Computed values

- Mg₂N₅SbSc₂ (space group P-1): r²SCAN+rVV10 shear modulus μ 147 GPa, tensile modulus 350 GPa
- CaFe2O4-type O₄SrY₂: r2SCAN meta-GGA formation energy -3.63 eV/atom
- LiSr2BiSe (space group P4/nmm): r2SCAN meta-GGA (remark: without spin-orbit coupling) calculated band gap 0.61 eV
- BiFeO₁₂Sb₂Sr₂ (space group P312): HSE06 hybrid DFT calculated smallest direct gap 2.69 eV
- Pd₆SiYb₂ (space group R-3m): DFT-LDA (remark: the magnetic order is undecided) magnetic moment 0.05 μB per atom
- GeO₈SiZn₄ (space group F-43m): HSE06 hybrid DFT calculated band gap 3.95 eV
- BSe (space group R-3m): HSE06 hybrid DFT calculated smallest direct gap 3.94 eV, calculated E_gap with SO coupling 2.63 eV
- HfPo₂ (space group P6₃mc): r²SCAN+D4 calculated band gap 0.00 eV
- Ti2CuHg2 (space group I4/mmm): r²SCAN+rVV10, for its lowest face surface energy 0.96 J m-2, electron work function 4.22 eV
- AgO₃Rh (space group R-3): r2SCAN meta-GGA magnetic moment 0.00 μB per atom
- Nb2S3 (space group P-6m2): r2SCAN meta-GGA largest atomic magnetic moment 0.42 Bohr magnetons, saturation magnetization 0.00 T, spin polarization ratio at the Fermi energy (absolute value) 0.00 %, E(lowest non-FM order) − E(FM) -12 meV per magnetic atom
- B-O₅Ta₂(11-1) surface: r2SCAN meta-GGA surface energy per unit area 1.13 J m-2
- AgGd₂Rh (space group P4/mmm): r2SCAN meta-GGA crystal density 9.73 g/cm^3, ΔE vs. competing phases 4 meV per atom, cohesive energy E_c 4.61 eV/atom, density of states at the Fermi energy 0.62 per eV per atom
- LiMgMnIn12Ga2As16 (space group C2): r²SCAN+rVV10 shear modulus μ 26 GPa, tensile modulus 68 GPa
- O₈Sb₂W(110) surface (space group Cmcm): r²SCAN+rVV10 depth of the valence band maximum below the vacuum level in semilocal DFT 7.81 eV, CBM depth below vacuum (semi-local functional) 6.43 eV
- CoO₁₂Ta₃Ti₂ (space group Cmm2): r2SCAN meta-GGA volume per atom 11.2 Å³/atom
- C₅Ir₂Ti₆ (space group R-3m): r2SCAN meta-GGA crystal density 8.27 g/cm^3, ΔE vs. competing phases 103 meV per atom, cohesive energy E_c 7.03 eV/atom, density of states at the Fermi energy 0.26 per eV per atom
- LaO₃Si (space group P2₁/c): r2SCAN meta-GGA formation energy -3.16 eV/atom
- Nb2N3 (space group P-4m2): r2SCAN meta-GGA shear modulus μ 174 GPa, tensile modulus 444 GPa
- Cu2Ga2Te3S (space group C2): r2SCAN meta-GGA electronic contribution to the dielectric constant from r2SCAN 10.68
- Ca3Ir3In (space group Cmcm): r2SCAN meta-GGA volume per atom 22.5 Å³/atom
- La₃O₇V (space group P6₃): HSE06 hybrid DFT calculated smallest direct gap 4.26 eV, calculated E_gap with SO coupling 4.26 eV
- LiPtSb₂ (space group P-3m1): r2SCAN meta-GGA magnetic moment 0.00 μB per atom
- NaSrZn₆Zr₂ (space group R3m): r²SCAN+rVV10 weighted surface energy of the Wulff shape 0.61 J m-2, Wulff area ratio A_{hkl}/A_total for the dominant form 68 %, flatness of the Wulff construction 4.3, elongation ratio of the Wulff shape 1, sphericity (Wulff construction) 0.66, energy of formation for a particle 5 nanometres in size -0.095 eV/atom
- Ba₂CsNb₂O₁₂RbZr₂ (space group P-4m2): r2SCAN meta-GGA shear modulus μ 98 GPa, tensile modulus 242 GPa
- Ba11SrLu23AgO48 (space group Pm): HSE06 hybrid DFT calculated band gap 1.58 eV
- FeRh₃Zn₂ (space group P-3m1): r2SCAN meta-GGA shear modulus μ 90 GPa, tensile modulus 236 GPa
- Al₄Ra (space group I4/mmm): r2SCAN meta-GGA signed spin polarisation of the current (majority +, minority −) 0.00 %, lowest plasma frequency ω_p along any direction 2.07 eV, largest plasma energy ħω_p along any direction 4.19 eV, electron mean free path–resistivity product λρ_0 29.2 10⁻¹⁶ Ω m², ρλ along the best axis 22.4 10⁻¹⁶ Ω m², resistivity times electron mean free path along the axis where the product is largest 75.7 10⁻¹⁶ Ω m²
- Ba7Zn2In4Sn6Br2 (space group R-3m): r²SCAN+rVV10 incompressibility 34 GPa
- BiRhSe(100) surface (space group P2₁3): r2SCAN meta-GGA adsorption energy of intact H₂ (r²SCAN) -0.46 eV
- H₄LiY (space group I4₁/a): HSE06 hybrid DFT calculated smallest direct gap 3.81 eV, calculated E_gap with SO coupling 3.63 eV
- F₅Mo₂NaO₄ (space group C2): HSE06+D3 formation energy -2.25 eV/atom